DFT results

We ran DFT (LDA) on Pb2ZrHfO6 (space group R3m) (+1.6% uniaxial strain along [0001], other dimensions held) and found that its average electron effective mass is 0.34 mₑ.
We ran DFT-r2SCAN on tetragonal CaCl2 (under 6 GPa) and found that its average electron effective mass is 0.79 mₑ.
When ordered Sc0.5In0.5N (space group P3m1) is calculated with DFT-PBE, the average electron effective mass is 0.20 mₑ.
We ran DFT-PBEsol on ordered Ga0.8In0.2N (space group R-3m) and found that its average electron effective mass is 0.23 mₑ.